Simulation summary

r2SCAN+rVV10 gives Sn2Te3 (P-31m) a bulk modulus K of 20 GPa.
r2SCAN gives ZnIn2SnO6 (R3) a bulk modulus K of 179 GPa.